First-principles data

compound	symmetry	case	functional	remark	Ca 2p core-level binding energy shift relative to substitutional Ca on the La site in charge state -1 [eV]
rhombohedral lanthanum aluminate	R-3c	Ca_{La}–F_{O} pair, charge 0, atom: Ca with 1 F at 2.51 Å, 11 O at 2.52 to 2.87 Å and 2 Al at 3.15 Å, part of the defect	HSE06 ΔSCF on r²SCAN geometries	such values missed their lab check, which had only other elements	0.28